First-principles data

compound; space group; case; theory; remark; result
Ti7As; I4/mmm; -; PET-MAD-S 1.6 (machine-learned potential); -; formation enthalpy -0.3 eV atom⁻¹
Al2RhCuCo4; Cmmm, #65; -; DFT (LDA); -; "electronic density of states near the Fermi level (within about 0.2 eV) 1.247 states/eV per atom; spin polarization near E_F -38.84 %; highest spin moment of any atom 0.473 μ_B"
GaIn4P3As2; Imm2, #44; -; TASK; -; "strong-absorption edge at α = 10 × 10⁴ cm⁻¹ 2.565 eV; reflectivity R(λ = 589 nm) 28.81 %; refractive index at 589 nm 3.301; absorption index k at 589 nm 0.221; refractive index at 193 nm 1.825; absorption index k at 193 nm 2.316"
Pb2Al4CoGd2; I4/mmm, #139; -; MACE-MPA-0 (machine-learned potential); -; bulk modulus K 76 GPa
BaSrZr2O6; Amm2; +2% biaxial strain in the (100) plane; DFT (PBEsol); -; "longest Ba bond length in the first coordination shell 3.176 Å; perpendicular strain ε_⊥ along the (100) normal -1.071 %"
WSeS; C2/m, #12; C2/m order with 65% unlike pairs; rev-vdW-DF2; -; formation enthalpy -0.8 eV atom⁻¹
TaV3Cu2; P-1; -; DFT (r2SCAN); -; formation enthalpy 0.1 eV atom⁻¹
BeCd3TeS3; Amm2; on the lattice of BeHg3TeS3; DFT (r2SCAN); -; computed smallest direct gap 1.461 eV
Ru4AgCo2; Imm2, #44; -; SevenNet-0 (machine-learned potential); doubtful: it relaxed to a cell whose proportions differ from the given one's by over 8%; lowest optical phonon frequency at Γ (imaginary shown as negative) -72.47 cm^-1
ScBiTe3; R3m, #160; -; PET-OMAD-S (machine-learned potential); -; "c11 39.83 GPa; c12 24.80 GPa; c13 22.86 GPa; c33 38.86 GPa; c44 -0.61 GPa"
ordered PbS0.2Se0.8; C2/m, #12; -; LAK; doubtful: it includes the strain energy of another functional's geometry; formation enthalpy -0.7 eV atom⁻¹
Ni2Ca5Sr3S12; R32, #155; -; PET-OMAD-S (machine-learned potential); -; atomic volume 21 A^3/atom